## Al₃GaN₄ (space group No. 221), neutral interstitial nitrogen (Nᵢ), 32-atom supercell
DFT (PBE) results
M_tot per cell: 1 Bohr magnetons
largest on-site spin moment: 0.119 Bohr magnetons

## dolomite-type MgCdC₂O₆ (space group No. 148), lithium replacing magnesium (Li_Mg), site fraction 1/4
PBE+D3 results
M_tot per cell: 1 Bohr magnetons
largest on-site spin moment: 0.070 Bohr magnetons

## In₃AlPAs₃ (space group No. 156), neutral indium vacancy (V_In) (site 1 of 3), 32-atom supercell
DFT (PBEsol) results
remark: doubtful: the moment doesn't fit the electron count, so bands are partly filled on this k-mesh
M_tot per cell: 0.898 Bohr magnetons
largest on-site spin moment: 0.199 Bohr magnetons

## sulvanite-type Cu3TaS4 (space group P-43m), Cl substituting for S, 6.25% Cl
DFT (PBEsol) results
M_tot per cell: 0.996 Bohr magnetons
largest on-site spin moment: 0.357 Bohr magnetons